Calculated properties

We ran MS1 on Ti2TaNbGe2 (P-4m2) (using the Sc2TaNbGe2 cell parameters) and found that its computed band-gap energy is 0.00 eV.